Computed values

[DFT (r2SCAN)] rhombohedral Sc₆Hf₄C₈Bi (No. 166), interstitial He: binding energy for single-He insertion = -0.79 eV, relaxation volume Ω_rel of an interstitial helium atom = 0.0 Å^3, change in total magnetization of the cell upon insertion of one He atom = 0.85 μ_B
[hybrid DFT (HSE06)] monoclinic ZrVReO₈ (No. 4): calculated Eg (direct) = 3.12 eV
[DFT (r2SCAN)] monoclinic TiGeO₄ (No. 13): G = 119 GPa, Young modulus = 308 GPa
[DFT (r2SCAN)] tetragonal Mg₅Rh₂Pd (No. 139): average volume per atom = 16.0 Å³/atom
[r2SCAN+U] La16CuNi7O32 (P-1) (remark: the magnetic order is undecided): magnetic moment = 0.02 Bohr magnetons per atom
[r2SCAN+rVV10] orthorhombic CsZr₁₂Ge₁₂Sb₈Te₄ (No. 65): average volume per atom = 23.4 Å³/atom
[r2SCAN+rVV10] monoclinic RbLi₂Bi₃Se₆ (No. 12): average volume per atom = 28.9 Å³/atom
[DFT (r2SCAN)] cubic Cs₂NaYH₆ (No. 225), (331) face: surface energy = 0.35 J/m²